Formula & Symmetry & Case & Functional & Remark & ΔE relative to Cmce [meV atom⁻¹] \\
\hline
FeSi$_{2}$ & I4/mmm, #139 & - & PBEsol+SOC & doubtful: it includes the strain energy of another functional's geometry & 289.4 \\
CSe$_{2}$ & Pa$\bar{3}$, #205 & - & r²SCAN+rVV10 & - & 920.5 \\
CuO & Cmce, #64 & input geometry: Cmc2_1, No. 36 & LDA & doubtful: it includes the strain energy of another functional's geometry & 6.01 \\